{"compound": "KC4O3N2H4I", "space_group": "P2_1/c, no. 14", "method": "HSE06 hybrid DFT", "theoretical Eg^dir [eV]": 4.04}
{"compound": "Mg7SiN6", "space_group": "Ibam, no. 72", "method": "HSE06 hybrid DFT", "theoretical Eg^dir [eV]": 2.97}
{"compound": "Ba3AlAs3", "space_group": "Cmce, no. 64", "method": "HSE06 hybrid DFT", "theoretical Eg^dir [eV]": 1.31, "theoretical Eg^SOC [eV]": 1.23}
{"compound": "In2TeSe4", "space_group": "I4/m, no. 87", "method": "HSE06 hybrid DFT", "theoretical Eg^dir [eV]": 2.20, "theoretical Eg^SOC [eV]": 2.04}
{"compound": "Cu2HgSiS4", "space_group": "Pmn21", "method": "HSE06 hybrid DFT", "theoretical Eg^dir [eV]": 1.68}
{"compound": "Cu2MgIn2S5", "space_group": "C222_1, no. 20", "method": "HSE06 hybrid DFT", "theoretical Eg^dir [eV]": 1.60, "theoretical Eg^SOC [eV]": 1.59}
{"compound": "Ag2HgSiTe2Se2", "space_group": "C2", "method": "HSE06 hybrid DFT", "theoretical Eg^dir [eV]": 1.01}
{"compound": "Sr6CdZr(BO3)6", "space_group": "R-3, no. 148", "method": "HSE06 hybrid DFT", "theoretical Eg^dir [eV]": 5.99}
{"compound": "β-GaO(OH)", "method": "HSE06+D3", "theoretical Eg^dir [eV]": 5.42, "theoretical Eg^SOC [eV]": 5.42, "D_calc [g cm⁻³]": 5.51, "energy relative to competing phases [meV/atom]": 13, "observed": "GaO(OH) (orthorhombic, Pnma): density = 5.23 g/cm³ (298 K); GaO(OH) (α, Pnma): optical gap = 5.27 eV (direct allowed transition, sol-gel dip-coated film on quartz, UV-VIS absorption)"}
{"compound": "NaTaO3", "space_group": "Cmcm, no. 63", "method": "HSE06 hybrid DFT", "theoretical Eg^dir [eV]": 3.96, "observed": "NaTaO3 (perovskite, Pnma): band gap = 4.0 eV (powder, solid-state synthesis at 850 °C)"}
{"compound": "Ge2As2O7", "space_group": "C2/c, no. 15", "method": "HSE06 hybrid DFT", "theoretical Eg^dir [eV]": 5.59, "theoretical Eg^SOC [eV]": 5.58, "D_calc [g cm⁻³]": 2.97, "energy relative to competing phases [meV/atom]": 40}
{"compound": "Ba3SnO4", "space_group": "P2_1/c, no. 14", "method": "HSE06 hybrid DFT", "theoretical Eg^dir [eV]": 3.55, "theoretical Eg^SOC [eV]": 3.44}